Computed values

compound, system, method, remark, log10(k/s⁻¹) from the adsorbed state at 250 °C
amorphous HfO₂ with 6.7 OH/nm², "reaction [C6H6N]* + InMe3 → Me* + [C6H6N]InMe2 (InMe3 = trimethylindium) at a full inhibitor layer of aniline (bound by aniline + OH* → C6H6N* + H2O; 4.2 per nm²), less one molecule per cell,, 1.19 nm² supercell, gas pressure 10 Pa", transition-state theory on optB88-vdW//r2SCAN+rVV10, "not checked against measurements; from a constrained structure, not a true saddle; one patch of a glass that a learned potential made; the products lie above the transition state; with estimated vibrations", 0.2